When CsSe3 (P-1, #2) (+0.8% uniaxial strain along [001]) is calculated with LDA, the computed smallest direct gap is 0.976 eV.
When SnGeO3 (R-3, #148) (+2% uniaxial strain along [11-20]) is calculated with LDA, the computed smallest direct gap is 2.880 eV.
We ran B3LYP on Rb2AgCoCl6 (P-3m1, #164) and found that its computed smallest direct gap is 2.825 eV.
We ran HSEsol on Ba8Sn3GeP8 (P1, #1) and found that its computed smallest direct gap is 0.894 eV.
When wurtzite CdSe (P63mc, #186) (-1.2% uniaxial strain along [1-100]) is calculated with mBJ, the computed smallest direct gap is 1.920 eV. Experiment gives unstrained CdSe (P63mc) a band gap of 1.8 eV (0 K).
When In7Te10 (R32, #155) is calculated with HSE06, the computed smallest direct gap is 1.779 eV.
When Li2NbVTe4 (P-6m2, #187) is calculated with HSE06, the computed smallest direct gap is 0.535 eV.
When cubic WO3 is calculated with LDA, the computed smallest direct gap is 1.606 eV. In experiments on WO3 (P21/c), the smallest direct gap is 3.5 eV (direct optical gap, photoelectrochemical).
When Al4B3P3As4 (R3m, #160) is calculated with HSE06, the computed smallest direct gap is 1.328 eV.
We ran HSE06 on trirutile Li2TiF6 (+0.8% biaxial strain in the (100) plane) and found that its computed smallest direct gap is 6.688 eV.
When NaLa2TlTe4 (P2/m, #10) is calculated with HSE06, the computed smallest direct gap is 1.926 eV and the reciprocal of the direction-averaged inverse hole effective mass is 0.297 m0.
We ran PBE0-1/3+SOC on C6H4F8N2O6 (P-1, #2) and found that its computed smallest direct gap is 8.150 eV.
When C2N2Se (Cmce) is calculated with HSE06+D3, the computed smallest direct gap is 4.970 eV and the reciprocal of the direction-averaged inverse hole effective mass is 1.821 m0.
When HgB2C8N8 (P-3m1, #164) (at 1 GPa) is calculated with HSE06+D3, the computed smallest direct gap is 6.393 eV.
We ran HSE06 on BeMg3S2Se2 (R3m, #160) and found that its computed smallest direct gap is 3.552 eV and its reciprocal of the direction-averaged inverse hole effective mass is 0.604 m0.
When Hf3N4 (C2/m, #12) is calculated with HSE06, the computed smallest direct gap is 1.939 eV. Experimentally, Hf3N4 (cubic Th3P4 type, I-43d) has a band gap of 1.8 eV (nearly direct; spectroscopy combined with theory, soft X-ray spectroscopy).
When SnBiSe3 (R-3, #148) (+1.6% biaxial strain in the (0001) plane) is calculated with r2SCAN+D3(BJ), the computed smallest direct gap is 0.160 eV.
When NaLiRaSnS4 (I-4) is calculated with mBJ, the computed smallest direct gap is 3.823 eV.
When NaLiCa2Br6 (R3) (on the lattice of NaLiCa2Cl6) is calculated with HSE06, the computed smallest direct gap is 6.336 eV.
We ran SCAN on CaSn2Se3 (Immm, #71) and found that its computed smallest direct gap is 0.849 eV.
When C2H2N6O4 (P21/c, #14) (at 4.5 GPa) is calculated with DD-RSH-CAM, the computed smallest direct gap is 6.676 eV.
We ran HSE06 on Pb3Zn2S2Te3 (Cm, #8) and found that its computed smallest direct gap is 1.163 eV.
We ran HSE06 on SnCdSSe (P2/m) and found that its computed smallest direct gap is 0.680 eV.
We ran GW (G₀W₀@r2SCAN) on Nb2MoO8 (Cmm2, #35) and found that its computed smallest direct gap is 2.907 eV.
We ran PBEsol on BeMg3S4 (P-43m, #215) and found that its computed smallest direct gap is 3.442 eV.
We ran evGW0@r2SCAN on C2Cl3N (Cmc21, #36) (at 3 GPa) and found that its computed smallest direct gap is 8.135 eV.
We ran HSE06+D3 on SbS2 (C2/m, #12) and found that its computed smallest direct gap is 2.051 eV.
When Li2Ba2BiSb (Imma, #74) (+1% biaxial strain in the (001) plane) is calculated with evGW@r2SCAN, the computed smallest direct gap is 0.921 eV.
When Ca4N2HBr (R-3m, #166) (on the lattice of Sr4N2HBr) is calculated with HSE06, the computed smallest direct gap is 3.103 eV.
When CdAlF5 (Immm, #71) (on the lattice of CuAlF5) is calculated with HSE06, the computed smallest direct gap is 8.033 eV and the median ħω of optical transitions is 19.25 eV.
We ran HSE06 on Sr2B2O5 (Immm, #71) and found that its computed smallest direct gap is 4.853 eV.
When AgCdGaTe2Se (Cc, #9) (-1.5% biaxial strain in the (100) plane) is calculated with r²SCAN, the computed smallest direct gap is 0.527 eV.